[HSE06 ΔSCF on r2SCAN+rVV10 geometries] CH₃-functionalized a-SiO₂ with 4.1 Si-CH₃ sites per nm², C atom (in C5H2F6O2; bonded to H and 2 C) of reacted hexafluoroacetylacetone (enol) (turned into C6H5F6O2 (with CH3 from the slab, on Si)), adsorbed at an areal density of 0.69/nm² (remark: not checked against measurements; one small patch, and a learned potential made the glass; other products may be lower): C 1s CLS (ref. C bonded to H and 2 C in Hhfac gas) = -1.85 eV
[HSE06 ΔSCF on r2SCAN+rVV10 geometries] hydroxylated monoclinic HfO₂(-111) surface (2.3 terminal OH/nm², 2.3 bridging OH/nm²), C atom (bonded to 2 H, C and Ga; one of 2 alike) of intact adsorbed GaEt3, adsorbed at an areal density of 0.76/nm² (remark: not checked against measurements): core-level C 1s binding-energy shift (relative to C bonded to 2 H, C and Ga in gaseous GaEt3) = -1.21 eV
[RPBE ΔSCF on r2SCAN+rVV10 geometries] p(2×1)-O/Mo(110) (0.5 ML, threefold hollow), C atom (in C11H13Hf; bonded to 3 H and Hf) of reacted HfCp2Me2 (split into C11H13Hf (on O) and CH3 (on Mo)), adsorbed at an areal density of 0.89/nm² (remark: not checked against measurements; other products may be lower): core-level C 1s binding-energy shift (relative to C bonded to 3 H and Hf in gaseous HfCp2Me2, after adding the adsorbate-free surface's work function) = -0.72 eV
[RPBE ΔSCF on r2SCAN+rVV10 geometries] O-precovered Ru(0001) (0.25 ML, hcp sites, 2×2), C atom (in C8H10O2Ru; bonded to O and Ru, and to 3 Ru of the surface; one of 2 alike) of the adsorbed product of the step Ru(dmbd)(CO)3 → Ru(dmbd)(CO)2* + CO* (dmbd = 2,3-dimethylbutadiene), adsorbed at an areal density of 0.99/nm² (remark: not checked against measurements; the product may have lower forms): shift in carbon 1s binding energy, after adding the work function of the surface without adsorbates, from that of carbon bonded to oxygen and ruthenium in Ru(dmbd)(CO)₃ vapor = -2.33 eV
[PBEsol ΔSCF on r2SCAN+rVV10 geometries] hydroxylated α-Al₂O₃(0001) (15.3 bridging OH/nm²), C atom (in C13H17HfO; bonded to 3 C) of the adsorbed product of the step O-H* + Hf(MeCp)2Me(OMe) → O-Hf(MeCp)2(OMe)* + CH4, adsorbed at an areal density of 0.73/nm² (remark: not checked against measurements; the product may have lower forms): core-level C 1s binding-energy shift (relative to C bonded to 3 C and Hf in gaseous Hf(MeCp)2Me(OMe)) = -2.69 eV
[HSE06 ΔSCF on r2SCAN+rVV10 geometries] Cl-covered Si(100)-p(2×1) with all dimers doubly occupied (one Cl per dimer Si), C atom (in C4H10Al; bonded to 2 H, C and Al; one of 2 alike) of reacted AlEt3 (split into C4H10AlCl (with Cl from the slab, with no bond to the surface) and C2H5 (on Si)), adsorbed at an areal density of 0.85/nm² (remark: not checked against measurements; other products may be lower): C 1s core-level shift vs. C bonded to 2 H, C and Al in gas-phase Al(C2H5)3 = -0.97 eV
[PBEsol ΔSCF on r2SCAN+rVV10 geometries] Ir(111), with a quarter layer of O in fcc hollows (2×2), C atom (in C2F3O2; bonded to 3 F and C) of reacted CF3COOH (split into C2F3O2 (on Ir) and H (on O)), coverage 0.98 per nm² (remark: not checked against measurements; other products may be lower): C 1s XPS chemical shift vs. C bonded to 3 F and C in CF₃COOH vapor with the adsorbate-free substrate's work function added = -1.57 eV
[r2SCAN ΔSCF on r2SCAN+rVV10 geometries] Si0.5Ge0.5(100)-(2×1), with one H on each dimer atom, C atom (in C4H9O; bonded to 2 H and 2 C; one of 2 alike) of reacted butanal (turned into C4H9O (with H from the slab, on Si)), coverage 0.82 per nm² (remark: not checked against measurements; one random arrangement of the alloy; other products may be lower): core-level C 1s binding-energy shift (relative to C bonded to 2 H and 2 C in gaseous butanal, 1.52 and 1.52 Å from its heavy neighbours) = -1.68 eV, initial-state part of the C 1s shift (relative to C bonded to 2 H and 2 C in gaseous butanal, 1.52 and 1.52 Å from its heavy neighbours) = -0.07 eV, final-state (screening) part of the C 1s shift (relative to C bonded to 2 H and 2 C in gaseous butanal, 1.52 and 1.52 Å from its heavy neighbours) = -1.61 eV
[PBEsol ΔSCF on HSE06 geometries] SiO₂ on the polar planes of SiC (4H polytype, model 4), C atom (bonded to 3 Si at 1.78 to 1.79 Å; 2.1 Å from the defect's centre; 6.0 Å into the 4H-SiC from the interface at the C face (000-1) of 4H-SiC) at a Si vacancy (charge -3; spin moment 1 μB; 3.9 Å into the 4H-SiC from the interface at the C face (000-1) of 4H-SiC) in a stack (remark: atoms' shifts narrowly missed their lab check; one small model of the interface; the mean of any spin-split line): C 1s chemical shift relative to the same atom in the absence of the defect = -2.80 eV